Relaxed structures from a DFT study of the Ge vacancy at the 90° Shockley partial in Ge (Fd-3m)

They can include metastable forms and reference structures, such as a clean host or a free molecule. Learned potentials proposed many of the starting structures, and made any amorphous part.

The defect in the dipole's cell (Ge575, charge -1, net moment 1 μB), relaxed in r2SCAN:
575
Lattice="19.6666 -19.7399 -0.006 21.9507 19.7399 -0.0039 0 0 16.0607" pbc="T T T"
Ge 17.177 -13.565 0.041
Ge 24.102 -13.565 0.041
Ge 19.489 -12.746 0.034
Ge 26.369 -12.696 0.034
Ge 12.455 -10.282 0.029
Ge 19.455 -10.285 -0.006
Ge 14.793 -9.447 -0.005
Ge 10.129 -6.04 0.047
Ge 32.056 3.513 0.048
Ge 32.073 6.039 0.037
Ge 34.403 6.952 0.04
Ge 29.753 10.287 0.026
Ge 15.806 12.729 0.007
Ge 22.704 12.74 0.03
Ge 18.081 13.576 0.028
Ge 25.017 13.56 0.04
Ge 21.931 -16.86 0.092
Ge 17.276 -16.028 0.079
Ge 7.796 -6.947 0.051
Ge 10.117 -3.517 0.07
Ge 33.119 -3.007 0.101
Ge 5.266 -2.873 0.108
Ge 39.551 -0.418 0.144
Ge 36.916 2.877 0.084
Ge 9.042 3.027 0.117
Ge 4.535 3.722 0.098
Ge 17.97 16.031 0.074
Ge 24.91 16.023 0.083
Ge 20.245 16.864 0.082
Ge 2.57 0.417 0.188
Ge 37.162 0.405 0.177
Ge 4.929 -0.412 0.261
Ge 32.613 -0.631 0.489
Ge 9.489 0.648 0.549
Ge 30.233 -0.679 1.416
Ge 11.87 0.667 1.495
Ge 16.461 -0.41 1.768
Ge 18.827 0.413 1.83
Ge 25.739 0.403 1.799
Ge 29.774 -10.233 1.948
Ge 32.074 -7.082 1.938
Ge 27.519 -6.193 1.936
Ge 27.58 -3.758 1.887
Ge 20.767 -3.704 1.915
Ge 13.732 -3.626 1.9
Ge 29.897 -3.055 1.899
Ge 16.136 -2.86 1.896
Ge 23.095 -2.866 1.91
Ge 23.391 -0.414 1.85
Ge 19.114 2.867 1.892
Ge 26.094 2.85 1.895
Ge 12.313 3.049 1.867
Ge 28.505 3.591 1.852
Ge 21.451 3.7 1.899
Ge 14.627 3.759 1.881
Ge 28.552 6.089 1.947
Ge 14.679 6.201 1.922
Ge 21.551 6.164 1.942
Ge 16.981 7.004 1.94
Ge 23.884 6.983 1.948
Ge 10.121 7.095 1.945
Ge 12.426 10.242 1.948
Ge 20.657 -13.569 2.048
Ge 15.992 -12.746 2.043
Ge 22.95 -12.739 2.041
Ge 15.969 -10.272 2.007
Ge 22.912 -10.284 1.998
Ge 18.297 -9.456 1.996
Ge 11.286 -9.422 2.037
Ge 25.202 -9.443 1.991
Ge 18.33 -6.99 1.957
Ge 25.221 -7 1.953
Ge 11.302 -6.911 2.042
Ge 20.658 -6.167 1.951
Ge 34.345 -6.237 2.032
Ge 13.662 -6.112 1.958
Ge 30.901 6.915 2.029
Ge 30.918 9.427 2.035
Ge 16.991 9.453 1.975
Ge 23.908 9.451 1.992
Ge 19.286 10.285 1.991
Ge 26.238 10.269 2.002
Ge 19.237 12.742 2.03
Ge 26.208 12.745 2.042
Ge 21.533 13.567 2.042
Ge 18.469 -16.853 2.091
Ge 20.762 -16.026 2.09
Ge 13.668 -13.585 2.055
Ge 6.582 -6.148 2.063
Ge 34.278 -3.806 2.079
Ge 6.5 -3.672 2.103
Ge 36.501 -2.883 2.095
Ge 8.821 -2.769 2.117
Ge 40.692 0.418 2.149
Ge 33.374 2.785 2.08
Ge 5.686 2.891 2.116
Ge 35.692 3.68 2.082
Ge 7.909 3.819 2.112
Ge 7.849 6.251 2.052
Ge 21.42 16.025 2.083
Ge 23.713 16.85 2.096
Ge 1.437 -0.426 2.176
Ge 36.117 -0.432 2.248
Ge 6.043 0.439 2.293
Ge 33.734 0.335 2.4
Ge 8.426 -0.326 2.483
Ge 29.258 0.308 3.529
Ge 12.942 -0.308 3.58
Ge 26.872 -0.429 3.771
Ge 15.346 0.431 3.757
Ge 28.624 -7.035 3.942
Ge 30.939 -6.333 3.944
Ge 30.943 -3.936 3.92
Ge 17.28 -3.697 3.914
Ge 24.218 -3.695 3.915
Ge 19.638 -2.874 3.917
Ge 26.537 -2.877 3.889
Ge 12.562 -2.758 3.9
Ge 19.93 -0.42 3.857
Ge 22.279 0.424 3.861
Ge 29.644 2.757 3.878
Ge 15.679 2.88 3.884
Ge 22.577 2.877 3.91
Ge 18.002 3.698 3.906
Ge 24.94 3.696 3.905
Ge 11.261 3.929 3.901
Ge 18.095 6.161 3.947
Ge 11.264 6.33 3.939
Ge 13.577 7.039 3.937
Ge 19.495 -12.739 4.049
Ge 26.369 -12.697 4.048
Ge 12.454 -10.282 4.044
Ge 19.461 -10.277 4.009
Ge 26.336 -10.264 4.001
Ge 21.771 -9.45 4
Ge 28.625 -9.452 3.957
Ge 14.792 -9.448 4.01
Ge 14.823 -6.963 3.971
Ge 21.802 -6.99 3.962
Ge 17.175 -6.164 3.959
Ge 24.112 -6.153 3.954
Ge 32.075 6.046 4.047
Ge 25.036 6.163 3.956
Ge 20.41 6.988 3.958
Ge 27.389 6.962 3.957
Ge 27.414 9.448 4.006
Ge 13.575 9.459 3.958
Ge 20.43 9.451 3.997
Ge 15.866 10.267 3.994
Ge 22.745 10.272 4.007
Ge 29.751 10.29 4.04
Ge 15.828 12.699 4.035
Ge 22.701 12.737 4.047
Ge 18.095 13.568 4.048
Ge 21.93 -16.861 4.105
Ge 17.285 -16.021 4.093
Ge 17.184 -13.559 4.055
Ge 24.102 -13.565 4.055
Ge 7.795 -6.945 4.066
Ge 10.128 -6.039 4.061
Ge 10.118 -3.515 4.085
Ge 33.161 -3.024 4.106
Ge 5.263 -2.874 4.122
Ge 36.929 2.88 4.099
Ge 9.041 3.025 4.132
Ge 32.084 3.522 4.057
Ge 4.534 3.722 4.112
Ge 34.406 6.954 4.053
Ge 25.015 13.556 4.057
Ge 17.993 16.022 4.094
Ge 24.906 16.02 4.1
Ge 20.262 16.862 4.103
Ge 39.607 -0.416 4.179
Ge 2.561 0.415 4.194
Ge 37.254 0.418 4.225
Ge 4.922 -0.414 4.27
Ge 32.708 -0.64 4.489
Ge 9.487 0.647 4.564
Ge 30.341 -0.663 5.45
Ge 11.866 0.667 5.511
Ge 16.467 -0.41 5.796
Ge 25.773 0.417 5.807
Ge 27.529 -6.189 5.945
Ge 20.779 -3.699 5.926
Ge 27.592 -3.75 5.904
Ge 13.732 -3.625 5.918
Ge 29.904 -3.035 5.899
Ge 16.137 -2.859 5.917
Ge 23.113 -2.861 5.918
Ge 23.415 -0.409 5.857
Ge 18.837 0.414 5.869
Ge 19.115 2.868 5.915
Ge 26.09 2.867 5.91
Ge 12.311 3.049 5.884
Ge 28.489 3.641 5.899
Ge 21.454 3.699 5.93
Ge 14.624 3.764 5.901
Ge 14.676 6.207 5.948
Ge 15.972 -10.269 6.022
Ge 22.917 -10.278 6.013
Ge 29.773 -10.23 5.961
Ge 18.301 -9.452 6.011
Ge 25.207 -9.436 6.003
Ge 32.082 -7.092 5.962
Ge 18.335 -6.986 5.971
Ge 25.229 -6.991 5.965
Ge 34.354 -6.25 6.044
Ge 20.665 -6.162 5.964
Ge 13.663 -6.11 5.974
Ge 28.549 6.122 5.963
Ge 21.552 6.163 5.966
Ge 30.907 6.924 6.042
Ge 16.98 7.003 5.963
Ge 23.886 6.98 5.977
Ge 10.12 7.097 5.958
Ge 16.992 9.449 6.003
Ge 23.908 9.449 6.014
Ge 30.919 9.433 6.048
Ge 12.429 10.236 5.968
Ge 19.287 10.284 6.011
Ge 26.239 10.263 6.026
Ge 18.479 -16.849 6.108
Ge 20.769 -16.021 6.105
Ge 13.672 -13.582 6.069
Ge 20.663 -13.564 6.062
Ge 15.997 -12.742 6.057
Ge 22.955 -12.734 6.056
Ge 11.288 -9.418 6.052
Ge 11.302 -6.908 6.057
Ge 6.58 -6.147 6.078
Ge 34.299 -3.822 6.094
Ge 6.497 -3.671 6.118
Ge 36.516 -2.886 6.106
Ge 8.819 -2.769 6.131
Ge 33.387 2.782 6.096
Ge 5.684 2.891 6.131
Ge 35.703 3.683 6.094
Ge 7.908 3.819 6.127
Ge 7.849 6.25 6.067
Ge 19.24 12.74 6.054
Ge 26.207 12.742 6.063
Ge 21.536 13.565 6.063
Ge 21.422 16.023 6.107
Ge 23.716 16.85 6.117
Ge 1.459 -0.424 6.202
Ge 40.73 0.425 6.181
Ge 36.156 -0.43 6.258
Ge 6.035 0.438 6.306
Ge 33.783 0.335 6.41
Ge 8.421 -0.326 6.498
Ge 29.296 0.345 7.516
Ge 12.933 -0.31 7.594
Ge 26.917 -0.42 7.779
Ge 15.333 0.429 7.77
Ge 30.956 -3.91 7.935
Ge 17.293 -3.693 7.929
Ge 24.229 -3.686 7.928
Ge 19.659 -2.871 7.935
Ge 26.55 -2.866 7.905
Ge 12.558 -2.759 7.915
Ge 19.98 -0.42 7.886
Ge 22.36 0.414 7.907
Ge 29.666 2.78 7.893
Ge 15.677 2.876 7.898
Ge 22.597 2.872 7.937
Ge 17.998 3.699 7.925
Ge 24.964 3.677 7.947
Ge 11.259 3.933 7.917
Ge 19.466 -10.272 8.023
Ge 26.339 -10.258 8.015
Ge 14.797 -9.442 8.025
Ge 21.776 -9.445 8.015
Ge 28.628 -9.444 7.97
Ge 14.828 -6.958 7.986
Ge 21.809 -6.984 7.976
Ge 28.629 -7.026 7.957
Ge 30.94 -6.31 7.956
Ge 17.183 -6.16 7.974
Ge 24.119 -6.146 7.967
Ge 25.047 6.15 7.983
Ge 18.094 6.159 7.966
Ge 11.261 6.336 7.956
Ge 27.402 6.943 7.997
Ge 20.408 6.991 7.976
Ge 13.571 7.056 7.963
Ge 27.419 9.436 8.033
Ge 13.563 9.481 7.994
Ge 20.431 9.453 8.015
Ge 15.86 10.277 8.018
Ge 22.745 10.275 8.026
Ge 21.932 -16.858 8.123
Ge 17.292 -16.017 8.106
Ge 17.189 -13.555 8.069
Ge 24.104 -13.562 8.07
Ge 19.499 -12.735 8.063
Ge 26.371 -12.692 8.062
Ge 12.458 -10.275 8.057
Ge 7.795 -6.945 8.08
Ge 10.127 -6.039 8.076
Ge 10.115 -3.516 8.1
Ge 33.186 -3.023 8.108
Ge 5.266 -2.872 8.14
Ge 36.939 2.885 8.112
Ge 9.04 3.028 8.148
Ge 32.102 3.539 8.069
Ge 4.536 3.725 8.128
Ge 32.083 6.058 8.059
Ge 34.414 6.962 8.067
Ge 29.752 10.29 8.056
Ge 15.815 12.712 8.068
Ge 22.703 12.739 8.066
Ge 18.088 13.57 8.069
Ge 25.017 13.559 8.076
Ge 17.979 16.022 8.121
Ge 24.909 16.023 8.118
Ge 20.254 16.862 8.124
Ge 39.619 -0.414 8.196
Ge 2.569 0.418 8.221
Ge 37.271 0.422 8.241
Ge 4.927 -0.412 8.293
Ge 32.749 -0.639 8.465
Ge 9.483 0.649 8.579
Ge 30.407 -0.625 9.408
Ge 11.862 0.667 9.525
Ge 16.461 -0.411 9.8
Ge 20.799 -3.696 9.945
Ge 27.6 -3.736 9.923
Ge 13.732 -3.625 9.93
Ge 29.904 -2.987 9.905
Ge 16.137 -2.86 9.927
Ge 23.143 -2.86 9.946
Ge 23.529 -0.419 9.914
Ge 18.827 0.413 9.868
Ge 25.966 0.376 9.913
Ge 19.115 2.867 9.927
Ge 12.309 3.048 9.898
Ge 21.454 3.701 9.943
Ge 14.623 3.759 9.914
Ge 15.978 -10.262 10.037
Ge 22.919 -10.276 10.028
Ge 29.77 -10.218 9.979
Ge 18.306 -9.448 10.026
Ge 25.209 -9.431 10.018
Ge 18.343 -6.982 9.986
Ge 25.233 -6.986 9.98
Ge 32.043 -7.019 10.017
Ge 20.676 -6.158 9.981
Ge 27.532 -6.175 9.957
Ge 13.664 -6.11 9.988
Ge 26.136 2.84 9.953
Ge 28.541 3.575 9.963
Ge 28.574 6.081 10.004
Ge 14.677 6.201 9.957
Ge 21.552 6.164 9.978
Ge 16.979 7.004 9.978
Ge 23.887 6.982 9.991
Ge 10.12 7.106 9.975
Ge 16.992 9.451 10.019
Ge 23.91 9.45 10.028
Ge 12.411 10.288 10.002
Ge 19.286 10.286 10.027
Ge 26.241 10.266 10.042
Ge 18.474 -16.848 10.127
Ge 20.766 -16.021 10.123
Ge 13.681 -13.57 10.083
Ge 20.662 -13.563 10.078
Ge 16.004 -12.735 10.071
Ge 22.955 -12.732 10.071
Ge 11.291 -9.416 10.067
Ge 11.303 -6.907 10.071
Ge 34.332 -6.221 10.077
Ge 6.582 -6.148 10.095
Ge 34.248 -3.791 10.144
Ge 6.5 -3.672 10.134
Ge 36.486 -2.885 10.132
Ge 8.82 -2.769 10.148
Ge 33.407 2.799 10.101
Ge 5.686 2.894 10.147
Ge 35.714 3.697 10.103
Ge 7.909 3.824 10.143
Ge 7.849 6.257 10.083
Ge 30.917 6.927 10.06
Ge 30.922 9.435 10.062
Ge 19.239 12.743 10.07
Ge 26.21 12.743 10.077
Ge 21.535 13.568 10.079
Ge 21.423 16.026 10.124
Ge 23.716 16.853 10.133
Ge 1.452 -0.422 10.224
Ge 40.715 0.425 10.209
Ge 36.167 -0.429 10.266
Ge 6.041 0.441 10.325
Ge 33.806 0.356 10.401
Ge 8.424 -0.326 10.515
Ge 12.935 -0.309 11.607
Ge 29.93 0.217 11.711
Ge 15.337 0.428 11.782
Ge 17.29 -3.693 11.94
Ge 19.653 -2.873 11.941
Ge 12.56 -2.759 11.929
Ge 27.214 -0.487 11.899
Ge 19.957 -0.421 11.875
Ge 22.323 0.414 11.881
Ge 15.677 2.875 11.911
Ge 22.597 2.87 11.942
Ge 17.998 3.698 11.936
Ge 11.259 3.933 11.931
Ge 19.464 -10.274 12.039
Ge 26.337 -10.251 12.033
Ge 14.802 -9.436 12.04
Ge 21.776 -9.447 12.031
Ge 28.626 -9.432 11.987
Ge 14.83 -6.955 12
Ge 21.814 -6.986 11.993
Ge 28.615 -7.01 11.981
Ge 17.184 -6.159 11.987
Ge 30.885 -6.186 12.012
Ge 24.127 -6.149 11.988
Ge 24.255 -3.692 11.954
Ge 26.593 -2.889 11.964
Ge 29.793 2.727 11.957
Ge 24.966 3.679 11.955
Ge 25.047 6.149 11.991
Ge 18.095 6.158 11.978
Ge 11.261 6.335 11.969
Ge 27.404 6.942 12.008
Ge 13.573 7.047 11.967
Ge 20.408 6.992 11.989
Ge 27.422 9.435 12.043
Ge 13.567 9.469 11.989
Ge 20.432 9.454 12.028
Ge 15.858 10.28 12.03
Ge 22.745 10.276 12.039
Ge 21.932 -16.858 12.139
Ge 17.281 -16.021 12.125
Ge 17.183 -13.558 12.087
Ge 24.104 -13.56 12.086
Ge 19.495 -12.737 12.08
Ge 26.371 -12.687 12.078
Ge 12.466 -10.264 12.074
Ge 7.797 -6.947 12.096
Ge 10.129 -6.04 12.092
Ge 30.816 -3.737 12.066
Ge 10.117 -3.516 12.115
Ge 33.069 -2.913 12.12
Ge 36.923 2.883 12.133
Ge 32.156 3.589 12.088
Ge 4.537 3.726 12.144
Ge 32.107 6.09 12.075
Ge 34.43 6.98 12.083
Ge 29.755 10.287 12.073
Ge 15.812 12.717 12.079
Ge 22.704 12.74 12.079
Ge 18.084 13.574 12.082
Ge 25.017 13.56 12.089
Ge 17.977 16.028 12.131
Ge 24.909 16.023 12.132
Ge 20.251 16.865 12.137
Ge 5.266 -2.872 12.155
Ge 39.589 -0.414 12.223
Ge 2.57 0.419 12.238
Ge 9.04 3.027 12.162
Ge 32.458 -0.508 12.319
Ge 4.928 -0.412 12.308
Ge 37.222 0.418 12.278
Ge 9.486 0.649 12.594
Ge 11.865 0.668 13.539
Ge 16.462 -0.412 13.813
Ge 25.855 0.361 13.83
Ge 13.732 -3.625 13.945
Ge 16.138 -2.86 13.941
Ge 23.119 -2.869 13.946
Ge 23.459 -0.422 13.866
Ge 18.829 0.412 13.876
Ge 26.135 2.821 13.937
Ge 19.115 2.865 13.938
Ge 12.31 3.049 13.912
Ge 21.453 3.7 13.948
Ge 14.624 3.76 13.926
Ge 22.915 -10.281 14.045
Ge 29.769 -10.222 13.99
Ge 18.3 -9.455 14.042
Ge 25.206 -9.436 14.038
Ge 32.051 -7.056 13.978
Ge 18.335 -6.988 14
Ge 25.227 -6.991 14.006
Ge 20.666 -6.165 13.993
Ge 27.527 -6.188 13.997
Ge 13.664 -6.111 14.004
Ge 27.641 -3.755 13.989
Ge 20.783 -3.703 13.951
Ge 28.552 3.564 13.96
Ge 28.573 6.071 14.003
Ge 14.677 6.201 13.968
Ge 21.552 6.163 13.989
Ge 16.979 7.003 13.99
Ge 23.886 6.983 13.999
Ge 10.119 7.103 13.988
Ge 16.992 9.45 14.028
Ge 23.91 9.451 14.04
Ge 12.418 10.261 13.988
Ge 19.285 10.287 14.039
Ge 18.471 -16.85 14.141
Ge 20.764 -16.023 14.137
Ge 13.667 -13.584 14.103
Ge 20.659 -13.566 14.094
Ge 15.992 -12.746 14.089
Ge 22.953 -12.736 14.087
Ge 15.97 -10.271 14.053
Ge 11.29 -9.419 14.084
Ge 11.303 -6.909 14.088
Ge 34.314 -6.192 14.063
Ge 6.583 -6.148 14.109
Ge 6.501 -3.672 14.149
Ge 34.23 -3.747 14.109
Ge 36.474 -2.876 14.13
Ge 29.82 -2.666 14.092
Ge 33.367 2.799 14.142
Ge 35.692 3.678 14.13
Ge 7.848 6.255 14.097
Ge 30.915 6.918 14.078
Ge 30.922 9.429 14.081
Ge 26.241 10.267 14.051
Ge 19.238 12.744 14.081
Ge 26.21 12.744 14.089
Ge 21.535 13.567 14.091
Ge 21.421 16.025 14.134
Ge 23.714 16.853 14.146
Ge 8.821 -2.769 14.162
Ge 1.451 -0.423 14.236
Ge 35.991 -0.44 14.248
Ge 40.714 0.424 14.219
Ge 5.686 2.893 14.162
Ge 7.909 3.823 14.158
Ge 6.043 0.441 14.34
Ge 33.524 0.318 14.385
Ge 8.426 -0.326 14.53
Ge 29.25 -0.015 15.351
Ge 12.936 -0.31 15.622
Ge 15.338 0.428 15.795
Ge 30.894 -3.902 15.935
Ge 26.479 -2.906 15.944
Ge 12.56 -2.759 15.944
Ge 26.858 -0.479 15.87
Ge 19.954 -0.421 15.887
Ge 22.319 0.415 15.882
Ge 29.673 2.567 15.931
Ge 15.677 2.875 15.925
Ge 22.594 2.871 15.948
Ge 17.999 3.697 15.948
Ge 24.963 3.679 15.941
Ge 11.261 3.933 15.945
Ge 26.335 -10.263 16.048
Ge 21.764 -9.46 16.047
Ge 28.626 -9.455 16.007
Ge 14.825 -6.961 16.016
Ge 21.79 -7.003 16.01
Ge 28.623 -7.039 15.998
Ge 30.926 -6.308 15.986
Ge 17.179 -6.163 16.003
Ge 24.093 -6.171 16.004
Ge 17.288 -3.695 15.955
Ge 24.185 -3.722 15.971
Ge 19.65 -2.874 15.955
Ge 18.095 6.157 15.99
Ge 25.046 6.15 15.997
Ge 11.262 6.335 15.982
Ge 27.401 6.947 16.006
Ge 13.575 7.047 15.979
Ge 20.408 6.991 16
Ge 13.568 9.47 15.996
Ge 20.431 9.453 16.04
Ge 15.856 10.288 16.032
Ge 27.419 9.438 16.051
Ge 22.745 10.276 16.051
